First-principles data

Within rev-vdW-DF2, CH3I adsorbed on Mo(321) (remark: this method missed its lab check on binding energies) is found to have a harmonic free energy of adsorption at 10 Pa and 200 °C of -0.19 eV, a harmonic free energy of adsorption at 10 Pa and 300 °C of 0.03 eV and a harmonic free energy of adsorption at 10 Pa and 400 °C of 0.25 eV.

Within DD-PBE0 on HSE06 geometries, Cu_Zn in zinc(II) oxide (net charge 0, electron spin 1/2, roughly Cs local symmetry) (remark: its structure isn't quite that of the measured centre) is found to have a total spin population on the Cu atoms of 0.80 electrons, a total spin population on the O atoms of 0.19 electrons and a total spin population on the Zn atoms of 0.01 electrons.

Within PBEsol ΔSCF on r2SCAN+rVV10 geometries, a Si atom (in C3H9Si; bonded to 3 C, and to Si of the surface) of the adsorbed product of the step Si-H* + SiMe3(NMe2) → Si-SiMe3* + HNMe2 on (0001)-oriented 4H-SiC with all top-layer Si atoms capped 1:1 by H (adsorbate coverage of 1.02 per nm²) (remark: not checked against measurements; the product may have lower forms) is found to have a chemical shift of the silicon 2p3/2 binding energy relative to Si with one N and 3 C neighbours in N,N-dimethyltrimethylsilylamine vapour of -0.94 eV.

Within r2SCAN molecular dynamics, the silicon recoil atom in cubic silicon (space group Fd-3m) (struck atom bonded to 4 Si, 144 atoms per cell, 0 K, momentum transfer along [1 0.47 0.85], 16° off the direction to a bonded atom, Si lying 2.3 Å downrange at a lateral offset of 0.7 Å) is found to have a largest single-atom E_kin excluding the struck atom, following a recoil of 6.91 eV of 3.6 eV, a largest single-atom E_kin excluding the struck atom, following a recoil of 8.29 eV of 4.4 eV, a largest single-atom E_kin excluding the struck atom, following a recoil of 9.95 eV of 5.4 eV, a largest single-atom E_kin excluding the struck atom, following a recoil of 11.9 eV of 6.7 eV, a largest single-atom E_kin excluding the struck atom, following a recoil of 13.1 eV of 7.4 eV and a largest single-atom E_kin excluding the struck atom, following a recoil of 14.3 eV of 8.2 eV.

perovskite BaTiO3 with 1 Ti vacancy and 2 O vacancies in 8 formula units (lowest arrangement found, stress-free) was studied in DFT-PBEsol (remark: not checked against measurements), where its energy relative to 0.875 perovskite BaTiO3 + 0.125 rock-salt BaO equals 237.8 meV per formula unit.

Within DFT-PBEsol, the band of the antisymmetric Hf-O stretch of O bonded to four Hf (mixed with the skeletal bend at Hf bonded to two Cl and three O; skeletal bend at Hf bonded to six O; one mode per cell) at the reacting site before the step (O)2HfCl2* + H2O → (O)2HfCl(OH)* + HCl (earlier: HfCl4 binds at O-H and loses Cl as HCl, then the grafted group loses Cl as HCl to another O-H) on hydroxylated (-111) face of monoclinic-phase HfO2 with singly coordinated OH at 2.3 nm⁻² and bridging OH at 2.3 nm⁻² (A_cell = 1.3 nm²) (remark: not checked against measurements; less sure, as it couples to atoms that were held; rough, from few k-points) is found to have an absolute IR intensity A per cell (E ∥ surface, both directions summed) of 340 km/mol.

a free-standing (111) film of 5 cation layers cut from polar orthorhombic (Pca21) ZrO2 (polar axis c, with 1 H2O taken up on each face per 46 Å² cell) was studied in r2SCAN+rVV10 (remark: not checked against measurements; it may have no barrier to the lower form; only metastable), where its mean nearest-neighbor cation–anion distance in cation layer 1 from the polarization's positive face equals 2.121 angstrom, its mean nearest-neighbor cation–anion distance in cation layer 2 from the polarization's positive face equals 2.138 angstrom, its mean nearest-neighbor cation–anion distance in cation layer 3 from the polarization's positive face equals 2.135 angstrom, its mean nearest-neighbor cation–anion distance in cation layer 4 from the polarization's positive face equals 2.135 angstrom and its mean nearest-neighbor cation–anion distance in cation layer 5 from the polarization's positive face equals 2.127 angstrom.

Within optB88-vdW//r2SCAN+rVV10, the reaction Ru(EtCp)2 → Ru(EtCp)* + EtCp* (Ru(EtCp)2 = bis(ethylcyclopentadienyl)ruthenium) at a full inhibitor layer of iodoethane (bound by EtI → C2H5* + I*; 2.7 per nm²) on bare Cu(111) (1.48 nm² cell) (remark: not checked against measurements; a surface atom is drawn up, over an unknown barrier; from a constrained structure, not a true saddle) is found to have a transition-state energy referenced to the reactants at infinite separation of 2.06 eV, an activation energy from the adsorbed state of 2.94 eV and a transition-state destabilization by the inhibitor (positive if raised), inhibited minus uninhibited surface at their respective best sites of 2.29 eV.

The reaction Mo(MeCp)(CO)2(NO) → Mo(MeCp)(CO)2* + NO* (Mo(MeCp)(CO)2(NO) = dicarbonyl(methylcyclopentadienyl)(nitrosyl)molybdenum) on bare (0001) face of cobalt (slab cell with a surface area of 0.84 nm²) was studied in RPBE//r2SCAN+rVV10 (remark: r2SCAN+rVV10 missed its lab check on barriers; a higher saddle may lie on the way; other bonds change too), where its activation energy from the adsorbed state equals 0.52 eV and its transition-state energy referenced to the reactants at infinite separation equals 0.18 eV.

Si/C co-substituted wurtzite Al0.67Sc0.33N (8.33% of cation sites Si, 8.33% of anion sites C) (0 GPa, Al28Sc16Si4C4N44 quasirandom supercell, single configuration) was studied in r2SCAN+rVV10, where its vL along c at constant D equals 8.95 km/s.

Within harmonic transition-state theory on r2SCAN+rVV10//rev-vdW-DF2, the reaction AlI3* + NiCl2* → AlClI3* + NiCl* on Al/Ni-terminated NiAl(110) (remark: the same calculation in rev-vdW-DF2 missed its lab check on barriers; an adsorbate has partly split; close to its periodic image, so may depend on the cell's size; only an estimate, as no saddle converged; further bonds break past the saddle) is found to have a log10 of the backward rate constant in site⁻¹ s⁻¹ at 300 °C and unit coverages of 5.5.

Within optB86b-vdW, a parallel bilayer of WSe2 sliding from AbA BcB to AbA CaC stacking (at +2% biaxial strain, sites lettered from the bottom, anions in capitals) (remark: not checked against measurements; sensitive to the choice of valence shells) is found to have a line energy of a shear domain wall in the Frenkel-Kontorova model of 0.905 eV/nm, a line energy of a tensile domain wall in the Frenkel-Kontorova model of 1.421 eV/nm and a Frenkel–Kontorova soliton width for a tensile wall of 6.00 nm.

Within PW6B95-D3(BJ)//ωB97X-D3(BJ), the gas-phase oxidative addition Mo(CO)5 + SiH2Cl2 → Mo(SiH2Cl)Cl(CO)5 (remark: the same calculation in ωB97M-V missed its lab check on transition metals' reaction enthalpies) is found to have an enthalpy change of the reaction at 298 K of 0.2 kJ/mol.

a ferroelectric o-phase (Pca21) Hf0.5Zr0.5O2 (001) layer between two grounded O-terminated IrO2 (100) contacts (8 cation planes thick, ordered alloy, rutile IrO2 strained to fit the film, abrupt single-domain model, polarization counted from cubic fluorite, at the interface that the polarization points toward) was studied in r2SCAN+rVV10 (remark: not checked against measurements; the film became distorted at an interface; the film reconstructed here), where its density of atomic contacts across the interface between film-side Zr and electrode-side Ir equals 7.6 per nm², its length of the shortest contact between zirconium in the film and iridium in the electrode equals 2.95 angstrom and its average contact length d_avg from zirconium in the film to iridium in the electrode equals 3.26 angstrom.

Within HSE06+rVV10 on r2SCAN+rVV10 geometries, Ni single atom + 2 V_Se2 (adjacent columns) in free-standing 1H-WSe2 monolayer (adsorption minimum, periodically repeated 77-atom sheet) is found to have a HOMO level, with the atom-side vacuum level as zero of -5.50 eV and an E_LUMO vs. vacuum level on the side with the atom of -4.29 eV.

Within optB88-vdW//rev-vdW-DF2, the reaction Al(C2H5)2(acac)* → Al(C2H5)(acac)* + C2H5* on Al/Ir-terminated IrAl(110) (acac: acetylacetonate) (remark: the same calculation in rev-vdW-DF2 missed its lab check; a bond is so stretched that an adsorbate may be little more than its pieces) is found to have an energy barrier for the surface reaction from the adsorbed initial state of 0.39 eV.